compound & system & functional & remark & Fermi contact coupling A_iso of ¹⁷O [MHz] & principal ¹⁷O hyperfine coupling constant of smallest magnitude [MHz] & intermediate-magnitude principal value of the ¹⁷O hyperfine tensor [MHz] & ¹⁷O hyperfine principal value (largest in magnitude) [MHz] \\
\hline
a-InGaZnO₄ cooled at a rate of 3 × 10¹² K/s & O atom (neighbours Zn at 1.97 Å (which has 3 O), In at 2.16 Å (6 O), In at 2.22 Å (6 O), In at 2.34 Å (4 O); 2.93 Å from the defect) at an O vacancy with one H 4.1 Å away (charge 0; as H on metal; the missing O was bonded to 1 In, 1 Ga and 1 Zn; the metals nearest to the vacant site are In at 2.2 Å, Zn at 2.3 Å, In at 2.5 Å, Zn at 2.5 Å and Zn at 3.2 Å) & HSE06 on r2SCAN geometries & not checked against measurements; a learned potential made the glass; the structure isn't a minimum in HSE06; it may ionize in a larger cell; this form is never the stable one in HSE06 & -88.0 & -80.0 & -81.0 & -102 \\
a-InGaZnO (In:Ga:Zn = 4:1:1) & O atom (neighbours Ga at 1.91 Å (which has 5 O), Ga at 2.05 Å (4 O), In at 2.10 Å (5 O), In at 2.24 Å (6 O); 2.73 Å from the defect) at an O vacancy with one H 2.0 Å away (charge 0; as H on metal; the missing O was bonded to 3 In and 1 Zn; the metals nearest to the vacant site are In at 1.9 Å, Ga at 1.9 Å, In at 2.5 Å, In at 3.0 Å and Zn at 3.0 Å) & LAK on r2SCAN geometries & not checked against measurements; a learned potential made the glass; the structure isn't a minimum in HSE06; it may ionize in a larger cell; this form is never the stable one in HSE06 & -32.7 & -25.3 & -25.4 & -47.6 \\
amorphous indium gallium oxide with an atomic In:Ga ratio of 1:2 & O atom (neighbours Ga at 1.82 Å (which has 5 O), Ga at 1.90 Å (5 O), In at 2.14 Å (4 O); 3.18 Å from the defect) at an O vacancy holding one H (charge 0; as H on metal; the missing O was bonded to 1 In and 3 Ga; nearest metals Ga at 1.4 Å, Ga at 2.2 Å, In at 2.3 Å, Ga at 2.7 Å and Ga at 3.3 Å) & DFT (r2SCAN) & not checked against measurements; a learned potential made the glass; it may ionize in a larger cell; this form is never the stable one in HSE06 & -90.0 & -79.0 & -79.0 & -110 \\
amorphous In-Ga-Zn oxide (In:Ga:Zn = 1:3:6) & O atom (neighbours Ga at 1.90 Å (which has 3 O), Ga at 2.02 Å (5 O), Ga at 2.04 Å (4 O), Zn at 2.06 Å (4 O); 3.06 Å from the defect) at an O vacancy holding one H (charge 0; as H on metal; the missing O was bonded to 1 Ga and 3 Zn; nearest metals Zn at 1.8 Å, Zn at 2.0 Å, Ga at 2.2 Å, Zn at 2.5 Å and Zn at 3.2 Å) & DFT (r2SCAN) & not checked against measurements; a learned potential made the glass; this form is never the stable one in HSE06 & -70.2 & -60.6 & -60.8 & -89.3 \\
amorphous gallium zinc oxide with an atomic Ga:Zn ratio of 5:1 & O atom (neighbours Ga at 1.82 Å (which has 3 O), Ga at 1.82 Å (4 O), Zn at 2.17 Å (4 O); 2.9 Å from the defect) at an O vacancy with one H 2.3 Å away (charge 0; as H on metal; the missing O was bonded to 3 Ga; the metals nearest to the vacant site are Ga at 1.8 Å, Ga at 2.0 Å, Ga at 2.2 Å, Ga at 3.1 Å and Zn at 3.4 Å) & LAK on r2SCAN geometries & not checked against measurements; a learned potential made the glass; this form is never the stable one in HSE06 & -38.9 & -27.3 & -27.5 & -62.1 \\
amorphous In-Ga-Zn oxide (In:Ga:Zn = 1:2:1) & O atom (neighbours Ga at 1.92 Å (which has 4 O), Ga at 1.94 Å (4 O), In at 2.34 Å (5 O), In at 2.38 Å (6 O); 3.14 Å from the defect) at an O vacancy with two H 2.4 and 2.7 Å away (charge +1; as H2; the missing O was bonded to 1 In, 1 Ga and 1 Zn; the metals nearest to the vacant site are Ga at 2.0 Å, Zn at 2.0 Å, In at 2.9 Å, Ga at 3.1 Å and Ga at 3.2 Å) & DFT (r2SCAN) & not checked against measurements; a learned potential made the glass; this form is never the stable one in HSE06 & -30.2 & -20.7 & -20.9 & -48.9 \\
amorphous gallium zinc oxide with an atomic Ga:Zn ratio of 2:1 & O atom (neighbours Ga at 1.83 Å (which has 3 O), Zn at 1.90 Å (3 O), Zn at 1.92 Å (4 O); 2.26 Å from the defect) at an O vacancy holding one H (charge 0; as H on metal; the missing O was bonded to 2 Ga and 1 Zn; nearest metals Ga at 1.7 Å, Ga at 1.9 Å, Zn at 2.0 Å, Zn at 3.1 Å and Ga at 3.3 Å) & LAK on r2SCAN geometries & not checked against measurements; a learned potential made the glass; it may ionize in a larger cell; this form is never the stable one in HSE06 & -32.4 & -23.8 & -24.1 & -49.4 \\
a-InGaZnO (In:Ga:Zn = 1:1:2) & O atom (neighbours Ga at 1.89 Å (which has 4 O), Zn at 1.93 Å (3 O), Zn at 2.02 Å (4 O), In at 2.59 Å (6 O); 3.14 Å from the defect) at an O vacancy holding one H (charge 0; as H on metal; the missing O was bonded to 3 In and 1 Zn; nearest metals Zn at 1.9 Å, In at 2.0 Å, In at 2.3 Å, In at 2.6 Å and Zn at 3.7 Å) & DFT (r2SCAN) & not checked against measurements; a learned potential made the glass; it may ionize in a larger cell; this form is never the stable one in HSE06 & -101 & -93.0 & -93.0 & -117 \\
amorphous indium zinc oxide with an atomic In:Zn ratio of 1:2 & O atom (neighbours Zn at 2.00 Å (which has 3 O), In at 2.14 Å (5 O), In at 2.22 Å (5 O), Zn at 2.23 Å (5 O), Zn at 2.24 Å (5 O); 2.85 Å from the defect) at an O vacancy with one H 2.7 Å away (charge 0; as H on metal; the missing O was bonded to 1 In and 3 Zn; the metals nearest to the vacant site are Zn at 1.8 Å, Zn at 1.9 Å, Zn at 1.9 Å, In at 2.6 Å and In at 2.9 Å) & DFT (r2SCAN) & not checked against measurements; a learned potential made the glass; it may ionize in a larger cell; this form is never the stable one in HSE06 & -37.0 & -28.9 & -29.0 & -53.0 \\
amorphous indium gallium oxide with an atomic In:Ga ratio of 1:1 & O atom (neighbours Ga at 1.84 Å (which has 4 O), Ga at 1.84 Å (3 O), Ga at 2.06 Å (6 O); 3.72 Å from the defect) at an O vacancy holding one H (charge 0; as H on metal; the missing O was bonded to 1 In and 2 Ga; nearest metals Ga at 2.0 Å, Ga at 2.3 Å, In at 2.4 Å, In at 2.7 Å and In at 3.5 Å) & LAK on r2SCAN geometries & not checked against measurements; a learned potential made the glass; this form is never the stable one in HSE06 & -47.6 & -32.4 & -32.6 & -77.8 \\
amorphous gallium zinc oxide with an atomic Ga:Zn ratio of 1:5 & O atom (neighbours Ga at 1.82 Å (which has 3 O), Zn at 1.92 Å (4 O), Zn at 1.96 Å (4 O); 3.21 Å from the defect) at an O vacancy holding one H (charge 0; as H on metal; the missing O was bonded to 1 Ga and 2 Zn; nearest metals Zn at 1.6 Å, Ga at 1.9 Å, Zn at 1.9 Å, Zn at 3.1 Å and Zn at 3.5 Å) & DFT (r2SCAN) & not checked against measurements; a learned potential made the glass; it may ionize in a larger cell; this form is never the stable one in HSE06 & -48.5 & -35.3 & -35.6 & -74.7 \\
a-InGaZnO (In:Ga:Zn = 1:1:4) & O atom (neighbours Ga at 1.85 Å (which has 4 O), Ga at 1.86 Å (3 O), Zn at 1.99 Å (5 O); 2.97 Å from the defect) at an O vacancy holding one H (charge 0; as H on metal; the missing O was bonded to 1 Ga and 2 Zn; nearest metals Zn at 1.7 Å, Ga at 1.8 Å, Zn at 2.1 Å, Zn at 3.1 Å and Zn at 3.2 Å) & DFT (r2SCAN) & not checked against measurements; a learned potential made the glass; it may ionize in a larger cell; this form is never the stable one in HSE06 & -56.3 & -48.2 & -48.3 & -72.4 \\